Calculated properties

elementary step COOH* → CO2* + H* on O-covered Ru(0001) with 11.8 preadsorbed O atoms per nm², 1.02 nm² of surface per periodic cell
functional: r²SCAN+rVV10//rev-vdW-DF2
remark: not checked against measurements
surface reaction energy ΔE, each adsorbate in its own cell: -0.06 eV